Computed values

- La4AgAl [P4/mmm]: DFT (PBEsol) density of states N(E) averaged over approximately E<sub>F</sub> ± 0.2 eV 1.050 states/eV per atom, VRH shear modulus G 17.31 GPa, isotropic Young's modulus in the Voigt–Reuss–Hill (VRH) scheme 44.82 GPa, elastic modulus C<sub>11</sub> 58.41 GPa, elastic modulus C<sub>12</sub> 40.54 GPa, elastic modulus C<sub>13</sub> 26.52 GPa